{"compound": "Y2SiTe", "space_group": "P4/mmm", "method": "PET-OMAD-S (machine-learned potential)", "bulk modulus B [GPa]": 65}
{"compound": "ordered Ta0.5Nb0.5Au5", "space_group": "C2/m", "method": "OFR2", "cell volume per atom [Å3/atom]": 17}
{"compound": "γ'-MoC", "system": "pressurized to 12 GPa", "method": "HISS", "remark": "without LO-TO splitting", "highest-frequency Γ mode without LO–TO splitting [cm-1]": 780}
{"compound": "Mg4PtCuGe2", "space_group": "P-6m2", "method": "DFT-HSE06", "formation energy from the elements [eV per atom]": -0.3}
{"compound": "Cd2MgBeS2Se2", "space_group": "Pm", "method": "DFT-PBEsol", "ε(0)": 9}
{"compound": "Ta2Si3C4Ge", "space_group": "I-4m2", "method": "MACE-MPA-0 (machine-learned potential)", "formation energy from the elements [eV per atom]": 0.1}
{"compound": "AuMn2Zn", "space_group": "I-4m2", "method": "MACE-MPA-0 (machine-learned potential)", "remark": "not the ground state", "formation energy from the elements [eV per atom]": 0.0}
{"compound": "HgAl4Sb4S", "space_group": "R3m", "method": "PET-OMat-S (machine-learned potential)", "remark": "without LO-TO splitting", "highest-frequency Γ mode without LO–TO splitting [cm-1]": 427}
{"compound": "TlSbTeO6", "space_group": "P312", "system": "under biaxial strain of -2% in the (0001) plane", "method": "DFT-HSE06", "computed lowest direct bandgap [eV]": 3.548}
{"compound": "B4P2AsSb", "space_group": "Pmm2", "method": "GFN1-xTB (tight binding)", "directionally averaged hole effective mass (harmonic mean) [m_e]": 0.213, "shear modulus (VRH average) [GPa]": 115.9, "Hill Young's modulus EH [GPa]": 275.3, "Poisson's ratio (Voigt–Reuss–Hill average)": 0.188, "Vickers hardness predicted by an empirical model [GPa]": 17.49}
{"compound": "BeCu2SnSeS3", "space_group": "P1", "system": "pressurized to 20 GPa", "method": "PET-MAD-S 1.6 (machine-learned potential)", "remark": "without LO-TO splitting", "highest-frequency Γ mode without LO–TO splitting [cm-1]": 688}
{"compound": "Ga5N4P", "space_group": "Imm2", "method": "PET-MAD-S 1.6 (machine-learned potential)", "cell volume per atom [Å3/atom]": 13}
{"compound": "CsK3BeBi2", "space_group": "R3m", "method": "DFT-PBEsol", "aggregate compressional wave velocity VP [km/s]": 2.316, "isotropic aggregate VS [km/s]": 1.257, "Debye characteristic temperature from elastic data [K]": 118.8}
{"compound": "MoAgCu2", "space_group": "Pmm2", "method": "DFT-PBEsol", "lowest zone-centre optic mode frequency (negative when imaginary) [cm-1]": 50.71}
{"compound": "YTiNb2Ge2", "space_group": "P4mm", "system": "with the lattice vectors of YScNb2Ge2", "method": "DFT-HSE06", "computed VBM–CBM gap [eV]": 0.0}
{"compound": "TaNb2Mo5", "space_group": "I4/mmm", "system": "under biaxial strain of -1.5% in the (001) plane", "method": "HSE12+SOC", "DOS near EF (about ±0.2 eV) [states/eV per atom]": 0.408, "E_strain [meV per atom]": 12.08, "mean in-plane stress σ∥ (positive = tensile) [GPa]": -8.174}
{"compound": "AuScS2", "space_group": "R-3m", "method": "DFT-PBEsol", "bulk modulus B [GPa]": 70}
{"compound": "La3YS6", "space_group": "P3m1", "method": "DD-PBE0", "computed lowest direct bandgap [eV]": 3.255}
{"compound": "BaAu2Si2", "space_group": "Fmmm", "method": "HSEsol", "cell volume per atom [Å3/atom]": 21}
{"compound": "In5GaP5As", "space_group": "Pmm2", "method": "DFT-PBEsol", "cell volume per atom [Å3/atom]": 25}
{"compound": "Ru2PtPd", "space_group": "P4/mmm", "system": "on the lattice of Fe2PtPd", "method": "SevenNet-0 (machine-learned potential)", "lowest zone-centre optic mode frequency (negative when imaginary) [cm-1]": -160.2}
{"compound": "monoclinic HfO2", "space_group": "P21/c", "system": "+1% uniaxial strain along [001]", "method": "DFT-r2SCAN", "lowest zone-centre optic mode frequency (negative when imaginary) [cm-1]": 108.4, "lattice thermal conductivity at 300 K, averaged over x, y and z [W/m·K]": 11.91, "isotropic average of the lattice thermal conductivity tensor at 300 K in the absence of isotopic disorder [W/m·K]": 11.95, "experiment": "unstrained HfO2 (monoclinic, P21/c): thermal conductivity 1.14 W/(m K)"}
{"compound": "Cs2Na2Mg4AsP3", "space_group": "I4mm", "method": "SCAN+rVV10", "effective mass of electrons [m_e]": 0.22}
{"compound": "In3Al2AsSb4", "space_group": "R3m", "method": "SG4", "cell volume per atom [Å3/atom]": 31}